We ran HSE06 on TlVW<sub>2</sub>O<sub>8</sub> (P-3m1) and found that its calculated bandgap is 2.97 eV.

When BaAgNbS<sub>4</sub> (P2<sub>1</sub>/m) is calculated with HSE06, the calculated bandgap is 2.63 eV.

We ran r2SCAN on Ag<sub>5</sub>PTe<sub>2</sub>S<sub>4</sub> (Amm2) and found that its calculated bandgap is 0.00 eV.

We ran HSE06 on Nb<sub>2</sub>NiTe<sub>6</sub> (C2/m) and found that its calculated bandgap is 0.00 eV.

When SrCaAuSi<sub>3</sub> (Fmmm) is calculated with r2SCAN, the calculated bandgap is 0.00 eV.

When KNaGa<sub>2</sub>H<sub>8</sub> (R-3m) is calculated with HSE06, the calculated bandgap is 5.57 eV.

We ran r2SCAN on TiAuB (Cmcm) and found that its calculated bandgap is 0.00 eV.

When Cs<sub>2</sub>Mg<sub>3</sub>NpF<sub>12</sub> (R-3m) is calculated with r2SCAN+U, the calculated bandgap is 2.82 eV.